Simulation summary

When the 11 O atoms (those within 4 Å of the defect) at an O vacancy (charge +2; the missing O was bonded to 3 In; nearest metals In at 2.1 Å, In at 2.3 Å, In at 2.5 Å, In at 2.9 Å and In at 3.4 Å) in non-crystalline In–Ga–Zn oxide with [In]:[Ga]:[Zn] = 10:1:1 is calculated with r2SCAN (remark: not checked against measurements; a learned potential made the glass; without the cell's charged background, about 0.2 eV higher per unit of positive charge), the mean initial-state O 1s binding-energy shift (relative to the same atoms without the defect) is 0.16 eV.

When Mo(OH)F4 adsorbed on Mo(110) is calculated with rev-vdW-DF2, the net Bader charge on the adsorbate is -1.60 e, the work function change on adsorption (one adsorbate per 1.12 nm²) is 0.24 eV and the highest harmonic wavenumber of the adsorbate is 3522 cm-1.

When the GaFI + I⁻ channel of DEA to gaseous GaFI2 is calculated with B2GP-PLYP-D3(BJ)//ωB97X-D3(BJ) (remark: not checked against measurements), the thermochemical threshold energy at 0 K is -0.05 eV.

We ran HSE06 on r2SCAN+rVV10 geometries on layered hexagonal (held flat) Al0.75Sc0.25N with Y on 8.33% of the cation sites (clamped to the wurtzite phase's (0001) plane at +3% biaxial strain, one quasi-random Al32Sc12Y4N48 cell) (remark: not checked against measurements) and found that its energy relative to the wurtzite film is 109.3 meV per formula unit.

We ran PBEsol on polar orthorhombic (Pca21) ZrO2 with La on 6.25% of the cation sites and Ta on 6.25% of the cation sites (stress-free, one quasi-random Zr28La2Ta2O64 cell) (remark: not checked against measurements) and found that its Hill bulk modulus is 198 GPa and its Hill shear modulus is 96 GPa.

When adsorbed HCOOH on a fluorinated monoclinic HfO2 (-111) surface carrying 18.3 F atoms per nm² (coverage 0.76 per nm², intact) is calculated with r2SCAN+rVV10 (remark: the surface is metastable, as it has a lower form; a bond of the surface opens), the deformation energy of the surface is 0.75 eV, the deformation energy of the adsorbate is 0.16 eV, the interaction energy of the deformed adsorbate and surface is -2.20 eV, the nonlocal dispersion term of the adsorption energy is -0.25 eV, the zero-point energy change on adsorption is 0.07 eV and the highest harmonic wavenumber of the adsorbate is 3128 cm-1.

When a Zn atom (bonded to 4 O; 3.29 Å from the defect) at an O vacancy (charge 0; the missing O was bonded to 3 Ga; nearest metals Ga at 1.4 Å, Ga at 1.6 Å, Ga at 3.3 Å, Zn at 3.3 Å and Zn at 3.3 Å) in non-crystalline In–Ga–Zn oxide with [In]:[Ga]:[Zn] = 1:3:2 is calculated with HSE06 on r2SCAN geometries (remark: such values missed their lab check; a learned potential made the glass; the sign means little, as η is near 1), the quadrupole coupling C_Q of ⁶⁷Zn is 24.6 MHz.

When the reaction Ni(OiPr)2* → Ni vacancy + Ni(OiPr)2(g) at a top Ni atom (originally bonded to 5 Cl) on NiCl2(10-14) (1.44 nm² cell) is calculated with rev-vdW-DF2//r2SCAN+rVV10 (remark: not checked against measurements), the desorption energy of the etch product is 2.51 eV.

When heavily selenium-doped β-Ga2O3 (C2/m) with dopants occupying 2.78% of the oxygen sites (1.6×10²¹ atoms/cm³) (periodic array of neutral dopants, site beside 3 Ga (1 of them tetrahedral), at the undoped r2SCAN lattice, no spin-orbit coupling) is calculated with r2SCAN (remark: not checked against measurements), the calculated mean energy of the Se p level in the gap (above the valence band edge) is 0.72 eV, the calculated bottom of the Se p level in the gap (above the valence band edge) is 0.25 eV, the calculated top of the Se p level in the gap (above the valence band edge) is 0.90 eV, the filling of the Se p level in the gap is 100 % and the share on Se of the Se p level in the gap is 34 %.

When the gas-phase reaction AlMe2(O2CH) → AlHMe2 + CO2 is calculated with ωB97M-V//PBE0-D3(BJ) (remark: not checked against measurements; the saddle lies below the separated products), the activation enthalpy at 298 K (one step) is 186.5 kJ/mol, the Gibbs energy of activation at 298 K and 1 bar (one step) is 183 kJ/mol, the Gibbs energy of activation at 500 K and 1 bar (one step) is 181 kJ/mol and the Gibbs energy of activation at 700 K and 1 bar (one step) is 180 kJ/mol.

When an O atom (of a hydroxyl; neighbours In at 2.26 Å (which has 6 O), In at 2.30 Å (6 O), In at 2.46 Å (6 O); H at 0.970 Å; 0.97 Å from the defect) at interstitial H (charge -1; as a hydroxyl; nearest metals In at 2.5 Å, In at 2.7 Å, Zn at 2.7 Å, In at 2.7 Å and In at 2.9 Å) in low-density amorphous InGaZnO4 (5.53 g/cm³) is calculated with r2SCAN (remark: not checked against measurements; a learned potential made the glass; metals trap two of the electrons, and in HSE06 such forms are almost never as stable as charge +1; includes a lasting rearrangement of the glass; without the cell's charged background, about 0.2 eV higher per unit of positive charge; with the core hole its sign may differ), the initial-state O 1s binding-energy shift (relative to its element's mean in the defect-free film) is 0.29 eV and the initial-state O 1s binding-energy shift (relative to the same atom without the defect) is 0.20 eV.

We ran r2SCAN on an O atom (bonded to 4 Zn; 2.66 Å from the defect) at interstitial H (charge -1; as H on metal; nearest metals Zn at 1.7 Å, Zn at 1.7 Å, In at 2.7 Å, In at 3.0 Å and Zn at 3.0 Å) in amorphous In-Zn oxide (In:Zn = 1:5) (remark: such values missed their lab check; a learned potential made the glass; usually not the lowest form at this charge) and found that its quadrupole coupling C_Q of ¹⁷O is 3.20 MHz and its field-gradient asymmetry η is 0.51.